Simulation summary

| Crystal | Space group | Case | Functional | Remark | Result |
|---|---|---|---|---|---|
| Mg3 O5 Zn2 | Immm, No. 71 | (010) slab, film 6.4 angstroms in thickness | PBEsol | - | ionization potential 5.2 eV |
| S1 Se1 Zn2 | R3m, No. 160 | Bi incorporated on the S sublattice (site 2 of 2), 1 out of 8 | PBEsol | doubtful: the moment doesn't fit the electron count, so bands are partly filled on this k-mesh | net spin moment of the cell 0.559 μB; largest spin moment on one atom 0.161 μB |